Crystal, System, Functional, Remark, Result
gaseous RuCp(allyl), name: (allyl)(cyclopentadienyl)ruthenium, ωB97M-V//ωB97X-D3(BJ), -, Ru 4d character of the excess-electron orbital in the relaxed anion 53 %; C 2p character of the excess-electron orbital in the relaxed anion 34 %; Ru 5s character of the excess-electron orbital in the relaxed anion 6 %; r.m.s. radius of the attached electron's orbital in the geometry-optimised anion 1.9 Å
gaseous RuF2(OH), name: difluoro(hydroxo)ruthenium, ωB97M-V//ωB97X-D3(BJ), a ground state's spin is unsure, Ru 4d character of the excess-electron orbital in the relaxed anion 54 %; F 2p character of the excess-electron orbital in the relaxed anion 20 %; O 2p character of the excess-electron orbital in the relaxed anion 13 %; Ru 5s character of the excess-electron orbital in the relaxed anion 8 %; fraction of the excess-electron orbital not spanned by the occupied free-atom shells at the anion equilibrium geometry 4 %; r.m.s. radius of the attached electron's orbital in the geometry-optimised anion 1.6 Å